We ran r²SCAN on AlCo₃Pt₂ (#10) (in the FeCo₃Pt₂ lattice) (remark: doubtful: the cells may differ in a second way, such as a distortion that only some of them made, so their differences needn't come from the stated change) and found that its lowest ω_opt(Γ) (< 0 if imaginary) is -73.73 1/cm.

When KGdTe₂ (#166) (-0.8% strain applied along the [0001] axis) is calculated with HSE06, the lowest ω_opt(Γ) (< 0 if imaginary) is 86.38 1/cm.